Compound & System & Method & Remark & Result \\
\hline
splitting of surface-bound (CH₃)₂NNH₂ into surface-bound CH₃N(CH₂)NH₂ and H on the iridium (111) surface already carrying 1.9 ethylcyclopentadienyl ligands per square nanometer & 1.61 nm² cell & harmonic transition-state theory on rev-vdW-DF2 & this method missed its lab check on clean surfaces' barriers; may be too fast, as any rise to the separated fragments isn't counted & base-10 logarithm of the forward reaction rate constant in s⁻¹ at 200 °C 6.2; base-10 logarithm of the forward reaction rate constant in s⁻¹ at 300 °C 7.3; base-10 logarithm of the forward reaction rate constant in s⁻¹ at 400 °C 8.1 \\
the reaction cyclo[C(CHCHO)CHCHCHCH]* + O* → cyclo[C(CHCO)CHCHCHCH]* + OH* on Rh(100) & - & harmonic transition-state theory on rev-vdW-DF2 & this method missed its lab check on barriers & log10 of the forward rate constant in site⁻¹ s⁻¹ at 200 °C and unit coverages 2.2; log10 of the forward rate constant in site⁻¹ s⁻¹ at 300 °C and unit coverages 4.0; log10 of the forward rate constant in site⁻¹ s⁻¹ at 400 °C and unit coverages 5.2; log10 of the reverse reaction rate per site in s⁻¹ at unit coverages and 300 °C 3.4 \\
the reaction AlH2(iPr-amd)* → AlH2* + iPr-amd* on Al/Cu-terminated η2-CuAl(001) (axes b < c < a) & iPr-amd: N,N'-diisopropylacetamidinate & harmonic transition-state theory on r2SCAN+rVV10//rev-vdW-DF2 & the same calculation in rev-vdW-DF2 missed its lab check on barriers; the barrier may be too low, as DFT didn't follow the whole path & base-10 logarithm of the forward reaction rate constant in s⁻¹ at 200 °C 2.5; base-10 logarithm of the forward reaction rate constant in s⁻¹ at 300 °C 4.3; base-10 logarithm of the forward reaction rate constant in s⁻¹ at 400 °C 5.6; log10 of the reverse reaction rate per site in s⁻¹ at unit coverages and 300 °C 5.1; reactive sticking coefficient at 300 °C (log10) 0.0 \\
the reaction Co(CH2CHCH2)(CO)3* → Co(CO)3* + CH2CHCH2* on Co/Si-terminated CoSi(100) precovered with 6.4 Cl per nm² & 1.56 nm² cell & harmonic transition-state theory on RPBE//rev-vdW-DF2 & the surface itself rearranges; the layer rearranges into a higher form than its reference, and a lower one may exist; only an estimate, as no saddle converged; may be too fast, as any rise to the separated fragments isn't counted; the reactant is unbound in this method, so this means little & base-10 logarithm of the forward reaction rate constant in s⁻¹ at 200 °C -2.3; base-10 logarithm of the forward reaction rate constant in s⁻¹ at 300 °C 0.5; base-10 logarithm of the forward reaction rate constant in s⁻¹ at 400 °C 2.6 \\
elementary step H$_2$* → 2H* on Mo(110) in the presence of 12.5 NH* per nm² & 1.12 nm² surface supercell & harmonic transition-state theory on RPBE//rev-vdW-DF2 & - & base-10 logarithm of the forward reaction rate constant in s⁻¹ at 200 °C 8.7; base-10 logarithm of the forward reaction rate constant in s⁻¹ at 300 °C 9.0; base-10 logarithm of the forward reaction rate constant in s⁻¹ at 400 °C 9.3; log10 of the reverse reaction rate per site in s⁻¹ at unit coverages and 300 °C 7.5; log10 of the reactive sticking coefficient at 300 °C, neglecting site blocking by the layer -4.3 \\
elementary step SiH$_3$CH$_3$* → CH$_3$* + SiH$_3$* over the Si termination of NbSi$_2$(10$\bar{1}$2) in the presence of preadsorbed bromine (6.5 atoms/nm²) & 1.53 nm² surface supercell & harmonic transition-state theory on optB88-vdW//rev-vdW-DF2 & the same calculation in rev-vdW-DF2 missed its lab check on clean surfaces' barriers; the surface itself rearranges; an adsorbed state may be short-lived; the layer rearranges into a higher form than its reference, and a lower one may exist & base-10 logarithm of the forward reaction rate constant in s⁻¹ at 200 °C -9.1; base-10 logarithm of the forward reaction rate constant in s⁻¹ at 300 °C -5.7; base-10 logarithm of the forward reaction rate constant in s⁻¹ at 400 °C -3.4 \\
surface dissociation step CH$_2$OH* + * → CHOH* + H* on Al/Ru-terminated RuAl(110) & - & harmonic transition-state theory on r2SCAN+rVV10//rev-vdW-DF2 & the same calculation in rev-vdW-DF2 missed its lab check on barriers; the slab's lower magnetic state isn't used & base-10 logarithm of the forward reaction rate constant in s⁻¹ at 200 °C 13.0; base-10 logarithm of the forward reaction rate constant in s⁻¹ at 300 °C 13.1; base-10 logarithm of the forward reaction rate constant in s⁻¹ at 400 °C 13.1; log10 of the reverse reaction rate per site in s⁻¹ at unit coverages and 300 °C 6.0 \\
CH$_3$OH(ads) → CH$_2$OH(ads) + H(ads) on Ru(0001) at a PF$_3$ precoverage of 2.9 nm⁻² & 1.02 nm² surface supercell & harmonic transition-state theory on rev-vdW-DF2 & this method missed its lab check on clean surfaces' barriers & base-10 logarithm of the forward reaction rate constant in s⁻¹ at 200 °C 6.2; base-10 logarithm of the forward reaction rate constant in s⁻¹ at 300 °C 7.3; base-10 logarithm of the forward reaction rate constant in s⁻¹ at 400 °C 8.0; log10 of the reverse reaction rate per site in s⁻¹ at unit coverages and 300 °C 6.0 \\
reaction Zr(CH3O)(MeCp)2* → Zr(MeCp)2* + CH3O* on Si-terminated ZrSi2(021) (axes c < a < b) & - & harmonic transition-state theory on optB88-vdW//rev-vdW-DF2 & the same calculation in rev-vdW-DF2 missed its lab check on barriers; the barrier may be far too high, as the top wasn't joined to the reactant; no saddle, as the path falls straight to the products & base-10 logarithm of the forward reaction rate constant in s⁻¹ at 200 °C 3.2; base-10 logarithm of the forward reaction rate constant in s⁻¹ at 300 °C 4.8; base-10 logarithm of the forward reaction rate constant in s⁻¹ at 400 °C 6.0; log10 of the reverse reaction rate per site in s⁻¹ at unit coverages and 300 °C -0.8 \\
reaction Hf(CH3O)(MeCp)2(CH3)* → Hf(MeCp)2(CH3)* + CH3O* on Hf/N-terminated HfN(100) & - & harmonic transition-state theory on RPBE//rev-vdW-DF2 & the reactant is unbound in this method, so this means little & base-10 logarithm of the forward reaction rate constant in s⁻¹ at 200 °C -0.1; base-10 logarithm of the forward reaction rate constant in s⁻¹ at 300 °C 1.9; base-10 logarithm of the forward reaction rate constant in s⁻¹ at 400 °C 3.4 \\
the reaction Mo(cyclo[CCHCHCHCHCH])* → Mo* + cyclo[CCHCHCHCHCH]* on Mo/Si-terminated tetragonal MoSi2(110) & - & harmonic transition-state theory on RPBE//rev-vdW-DF2 & DFT didn't follow the whole path & base-10 logarithm of the forward reaction rate constant in s⁻¹ at 200 °C -5.7; base-10 logarithm of the forward reaction rate constant in s⁻¹ at 300 °C -2.5; base-10 logarithm of the forward reaction rate constant in s⁻¹ at 400 °C -0.2; log10 of the reverse reaction rate per site in s⁻¹ at unit coverages and 300 °C 11.0 \\
reaction Co(acac)3* → Co(CH3C(O)CHC(CH2)O)(acac)2* + H* on Si-terminated CoSi2(111) precovered with 16.1 Si per nm² & 1.49 nm² cell, acac: acetylacetonate & harmonic transition-state theory on RPBE//rev-vdW-DF2 & may be too fast, as any rise to the separated fragments isn't counted; the reactant is unbound in this method, so this means little & base-10 logarithm of the forward reaction rate constant in s⁻¹ at 200 °C -8.4; base-10 logarithm of the forward reaction rate constant in s⁻¹ at 300 °C -4.6; base-10 logarithm of the forward reaction rate constant in s⁻¹ at 400 °C -1.9 \\
cyclo[CH(SiI$_3$)CHCHCHCH]* → (Cp)* + SiI$_3$* on the Ni/Si-terminated NiSi(010) surface (axes b < a < c) & - & harmonic transition-state theory on RPBE//rev-vdW-DF2 & - & base-10 logarithm of the forward reaction rate constant in s⁻¹ at 200 °C 1.8; base-10 logarithm of the forward reaction rate constant in s⁻¹ at 300 °C 3.8; base-10 logarithm of the forward reaction rate constant in s⁻¹ at 400 °C 5.3; reactive sticking coefficient at 300 °C (log10) -11.0 \\
reaction H2* → 2 H* on Al-terminated D023-ZrAl3(110) & - & harmonic transition-state theory on optB88-vdW//rev-vdW-DF2 & the same calculation in rev-vdW-DF2 missed its lab check on barriers; DFT didn't follow the whole path & base-10 logarithm of the forward reaction rate constant in s⁻¹ at 200 °C 4.4; base-10 logarithm of the forward reaction rate constant in s⁻¹ at 300 °C 5.3; base-10 logarithm of the forward reaction rate constant in s⁻¹ at 400 °C 5.9; log10 of the reverse reaction rate per site in s⁻¹ at unit coverages and 300 °C 4.1; reactive sticking coefficient at 300 °C (log10) -6.0 \\
the reaction Cu(iPr-amd)* → Cu* + iPr-amd* on Al-terminated θ-CuAl2(001) precovered with 5.5 C2H5 per nm² & 1.83 nm² cell, iPr-amd: N,N'-diisopropylacetamidinate & harmonic transition-state theory on RPBE//rev-vdW-DF2 & the surface itself rearranges; the layer rearranges into a higher form than its reference, and a lower one may exist; an adsorbed state may be short-lived; may be too fast, as any rise to the separated fragments isn't counted; the reactant is unbound in this method, so this means little & base-10 logarithm of the forward reaction rate constant in s⁻¹ at 200 °C 2.0; base-10 logarithm of the forward reaction rate constant in s⁻¹ at 300 °C 4.0; base-10 logarithm of the forward reaction rate constant in s⁻¹ at 400 °C 5.3 \\
the reaction Pt(MeCp)(CH3)2* → Pt(CH3)2* + (MeCp)* on Si-terminated PtSi(011) (axes b < a < c) & - & harmonic transition-state theory on r2SCAN+rVV10//rev-vdW-DF2 & the same calculation in rev-vdW-DF2 missed its lab check on barriers & base-10 logarithm of the forward reaction rate constant in s⁻¹ at 200 °C 9.6; base-10 logarithm of the forward reaction rate constant in s⁻¹ at 300 °C 10.2; base-10 logarithm of the forward reaction rate constant in s⁻¹ at 400 °C 10.6 \\
CHCHNH(a) → CHCHN(a) + H(a) on the Al-terminated (10$\bar{1}$1) face of Ni$_2$Al$_3$ & - & harmonic transition-state theory on r2SCAN+rVV10//rev-vdW-DF2 & the same calculation in rev-vdW-DF2 missed its lab check on barriers & base-10 logarithm of the forward reaction rate constant in s⁻¹ at 200 °C -3.3; base-10 logarithm of the forward reaction rate constant in s⁻¹ at 300 °C -0.4; base-10 logarithm of the forward reaction rate constant in s⁻¹ at 400 °C 1.7; log10 of the reverse reaction rate per site in s⁻¹ at unit coverages and 300 °C -1.6 \\
cyclo[CH(SiI$_2$)CHCHCHCH]* → cyclo[CH(SiI)CHCHCHCH]* + I* on Si/Ti-terminated Ti$_5$Si$_3$(0001) & - & harmonic transition-state theory on r2SCAN+rVV10//rev-vdW-DF2 & the same calculation in rev-vdW-DF2 missed its lab check on barriers; the surface itself rearranges; run without spin, with rev-vdW-DF2's change with spin added; the program warned about an electronic state & base-10 logarithm of the forward reaction rate constant in s⁻¹ at 200 °C 4.9; base-10 logarithm of the forward reaction rate constant in s⁻¹ at 300 °C 6.3; base-10 logarithm of the forward reaction rate constant in s⁻¹ at 400 °C 7.3 \\
the reaction Al(C2H5)Cl2* → AlCl2* + C2H5* on Al-terminated NiAl(100) & - & harmonic transition-state theory on r2SCAN+rVV10//rev-vdW-DF2 & the same calculation in rev-vdW-DF2 missed its lab check on barriers & base-10 logarithm of the forward reaction rate constant in s⁻¹ at 200 °C 6.1; base-10 logarithm of the forward reaction rate constant in s⁻¹ at 300 °C 7.1; base-10 logarithm of the forward reaction rate constant in s⁻¹ at 400 °C 7.8; log10 of the reverse reaction rate per site in s⁻¹ at unit coverages and 300 °C 7.6; reactive sticking coefficient at 300 °C (log10) 0.0 \\
reaction SiCH3* → CH3* + Si* on Si-terminated HfSi(210) (axes b < c < a) & - & harmonic transition-state theory on RPBE//rev-vdW-DF2 & - & base-10 logarithm of the forward reaction rate constant in s⁻¹ at 200 °C 4.7; base-10 logarithm of the forward reaction rate constant in s⁻¹ at 300 °C 6.0; base-10 logarithm of the forward reaction rate constant in s⁻¹ at 400 °C 6.9; log10 of the reverse reaction rate per site in s⁻¹ at unit coverages and 300 °C 10.5 \\
CH$_3$CH(CH$_3$)O* → CH$_3$C(CH$_3$)O* + H* on Pt(111) & - & harmonic transition-state theory on rev-vdW-DF2 & this method missed its lab check on barriers & base-10 logarithm of the forward reaction rate constant in s⁻¹ at 200 °C 12.4; base-10 logarithm of the forward reaction rate constant in s⁻¹ at 300 °C 12.6; base-10 logarithm of the forward reaction rate constant in s⁻¹ at 400 °C 12.7; log10 of the reverse reaction rate per site in s⁻¹ at unit coverages and 300 °C 5.5 \\
reaction AlH(Me-amd)* → Al(Me-amd)* + H* on Ni(111) & Me-amd: N,N'-dimethylacetamidinate & harmonic transition-state theory on rev-vdW-DF2 & this method missed its lab check on barriers; no saddle, as the path falls straight to the products & base-10 logarithm of the forward reaction rate constant in s⁻¹ at 200 °C 12.3; base-10 logarithm of the forward reaction rate constant in s⁻¹ at 300 °C 12.7; base-10 logarithm of the forward reaction rate constant in s⁻¹ at 400 °C 12.9; log10 of the reverse reaction rate per site in s⁻¹ at unit coverages and 300 °C 3.9 \\
dissociation of adsorbed SiH$_2$I$_2$ into adsorbed SiH$_2$I and I on Cl-covered, Si-terminated tetragonal WSi$_2$(112) (8.0 Cl nm⁻²) & 1.24 nm² surface supercell & harmonic transition-state theory on RPBE//rev-vdW-DF2 & the surface itself rearranges; the layer rearranges into a lower form than its reference; the layer has a lower arrangement that the search missed; counts from the reactant's rearranged layer; the top may be too high, as its layer is in a higher form than the reactant's; may include a further rebuilding of the surface; no saddle, and the path may rise further; the reactant is unbound in this method, so this means little & base-10 logarithm of the forward reaction rate constant in s⁻¹ at 200 °C -28.1; base-10 logarithm of the forward reaction rate constant in s⁻¹ at 300 °C -21.1; base-10 logarithm of the forward reaction rate constant in s⁻¹ at 400 °C -16.1 \\
the reaction Ta(CH3)3Cl2* → Ta(CH3)2Cl2* + CH3* on Si-terminated TaSi2(10-12) precovered with 6.5 CH3 per nm² & 1.53 nm² cell & harmonic transition-state theory on rev-vdW-DF2 & this method missed its lab check on clean surfaces' barriers; the surface itself rearranges; the layer rearranges into a higher form than its reference, and a lower one may exist; may be too fast, as any rise to the separated fragments isn't counted & base-10 logarithm of the forward reaction rate constant in s⁻¹ at 200 °C -6.0; base-10 logarithm of the forward reaction rate constant in s⁻¹ at 300 °C -3.5; base-10 logarithm of the forward reaction rate constant in s⁻¹ at 400 °C -1.8; log10 of the reactive sticking coefficient at 300 °C, neglecting site blocking by the layer -17.0 \\